Calculated properties

- CoNi₃ (space group I4/mmm, no. 139): r2SCAN mean Bader charge (Co) 0.20 e, mean Bader charge (Ni) -0.07 e
- RbCdGaF₆ (space group Imma, no. 74): r2SCAN mean Bader charge (Rb) 0.93 e, mean Bader charge (Cd) 1.52 e, mean Bader charge (Ga) 2.21 e, mean Bader charge (F) -0.78 e
- BaCa₂Pd (space group Cmcm, no. 63): r2SCAN mean Bader charge (Ba) 0.83 e, mean Bader charge (Ca) 0.83 e, mean Bader charge (Pd) -2.48 e
- La₃SbTe₂ (space group C2/c, no. 15): r²SCAN+rVV10 mean Bader charge (La) 1.53 e, mean Bader charge (Sb) -1.74 e, mean Bader charge (Te) -1.43 e
- Ni₂₀Al₃B₆ (space group Fm3̄m, no. 225): r2SCAN mean Bader charge (Ni) -0.21 e, mean Bader charge (Al) 2.01 e, mean Bader charge (B) -0.30 e
- Ti3C2 (space group Fddd): r2SCAN mean Bader charge (Ti) 1.39 e, mean Bader charge (C) -2.08 e
- EuCu2Si2 (space group I4/mmm): r2SCAN mean Bader charge (Eu) 1.36 e, mean Bader charge (Cu) -0.27 e, mean Bader charge (Si) -0.41 e
- PbFeO₄ (space group P2/c, no. 13): r²SCAN+U mean Bader charge (Pb) 2.19 e, mean Bader charge (Fe) 1.99 e, mean Bader charge (O) -1.05 e
- Y₂FeRu₅B₂ (space group P4/mbm, no. 127): r2SCAN mean Bader charge (Y) 1.60 e, mean Bader charge (Fe) 0.33 e, mean Bader charge (Ru) -0.54 e, mean Bader charge (B) -0.41 e
- Ba₆Te₅ (space group C2/m, no. 12): r²SCAN+rVV10 mean Bader charge (Ba) 1.30 e, mean Bader charge (Te) -1.48 e
- Tl₂NbSCl₅ (space group I4mm, no. 107): r²SCAN+rVV10 mean Bader charge (Tl) 0.79 e, mean Bader charge (Nb) 2.28 e, mean Bader charge (S) -0.73 e, mean Bader charge (Cl) -0.63 e
- LiSiBO₄ (space group I4̄, no. 82): r2SCAN mean Bader charge (Li) 0.91 e, mean Bader charge (Si) 3.33 e, mean Bader charge (B) 2.45 e, mean Bader charge (O) -1.67 e
- BaGa₂Ge₂O₈ (space group P2₁/c, no. 14): r2SCAN mean Bader charge (Ba) 1.70 e, mean Bader charge (Ga) 1.97 e, mean Bader charge (Ge) 2.48 e, mean Bader charge (O) -1.33 e
- ZrTeSe (space group P3m1, no. 156): r²SCAN+rVV10 mean Bader charge (Zr) 1.89 e, mean Bader charge (Te) -0.84 e, mean Bader charge (Se) -1.05 e
- Sr₂CuFeO₃S (space group P4/nmm, no. 129): r2SCAN mean Bader charge (Sr) 1.57 e, mean Bader charge (Cu) 0.43 e, mean Bader charge (Fe) 1.71 e, mean Bader charge (O) -1.36 e, mean Bader charge (S) -1.18 e
- NbV₂Mo₂ (space group R3̄m, no. 166): r2SCAN mean Bader charge (Nb) 0.41 e, mean Bader charge (V) 0.53 e, mean Bader charge (Mo) -0.73 e